Q: What does mTASK give for orthorhombic BaSrCa2Zn2N4 (Amm2) (remark: doubtful)?
A: The CBM effective mass is 0.69 m_0.

Q: What does optB88-vdW give for monoclinic LiBa2AlS4 (P2_1/m)?
A: The CBM effective mass is 0.47 m_0.

Task: estimate the r2SCAN+D3(BJ) result for rhombohedral Zr4SO3H4Br4 (R3m).
Answer: CBM effective mass 1.74 m_0

Q: What does DFT-PBEsol give for tetragonal NaBTiO4 (I-4) (remark: doubtful)?
A: The CBM effective mass is 4.66 m_0.

Q: What does DFT-PBEsol give for cubic PdTl2Cl6 (Fm-3m)?
A: The CBM effective mass is 0.56 m_0.

Q: What does DFT-PBEsol give for Cs2SeTeS (Cc)?
A: The CBM effective mass is 0.52 m_0.

Q: What does DFT-PBEsol give for orthorhombic Ba6Au3SbAs2 (Immm) (remark: doubtful)?
A: The CBM effective mass is 0.12 m_0.

Q: What does DFT-r2SCAN give for monoclinic Y2Ga3ScN6 (C2)?
A: The CBM effective mass is 0.47 m_0.

Q: What does DFT-r2SCAN give for triclinic Cu2Al2Se2TeS (P1)?
A: The CBM effective mass is 0.21 m_0.

Q: What does r2SCAN+D3(BJ) give for orthorhombic BaPbO2 (Pmc2_1) (remark: doubtful)?
A: The CBM effective mass is 0.56 m_0.

Q: What does DFT (LDA) give for monoclinic CdAt2 (C2/m)?
A: The CBM effective mass is 0.10 m_0.

Task: estimate the DFT-PBEsol result for monoclinic Sc2SiGeO7 (P2_1).
Answer: CBM effective mass 2.64 m_0

Task: estimate the HISS result for tetragonal Pb4GeTe5 (I4).
Answer: CBM effective mass 0.24 m_0

Task: estimate the r2SCAN-L result for MgZn3Se2TeS (Cm).
Answer: CBM effective mass 0.17 m_0

Q: What does DFT-PBEsol give for Ba2Ag2S2Se (C2/m) (remark: doubtful)?
A: The CBM effective mass is 0.26 m_0.

Task: estimate the DFT-r2SCAN result for rhombohedral BaSrPbV2O8 (R3m).
Answer: CBM effective mass 1.16 m_0

Task: estimate the r2SCAN+rVV10 result for monoclinic MgMnF4 (C2/c).
Answer: CBM effective mass 0.52 m_0

Q: What does DFT-r2SCAN give for trigonal Ba3Sr2Nb4O15 (P3m1)?
A: The CBM effective mass is 0.95 m_0.

Task: estimate the HISS result for rhombohedral Tl2MnGeCl6 (R-3) (remark: not the ground state; doubtful).
Answer: CBM effective mass 0.59 m_0

Q: What does r2SCAN+D3(BJ) give for a freestanding sheet of trigonal GaAlSeS (P3m1) (4-layer-thick film)?
A: The CBM effective mass is 0.54 m_0.

Task: estimate the DFT-PBEsol result for tetragonal In2Al2PAs3 (P-4m2).
Answer: CBM effective mass 0.06 m_0

Q: What does HSE06+D3(BJ) give for a freestanding sheet of monoclinic ThSe2Cl2 (C2/m) (1L)?
A: The CBM effective mass is 1.38 m_0.

Q: What does DFT-PBEsol give for Cd2Be4Se5S (P1)?
A: The CBM effective mass is 0.22 m_0.

Task: estimate the LAK result for a freestanding sheet of O3-NiO2 (4-layer-thick film).
Answer: CBM effective mass 0.81 m_0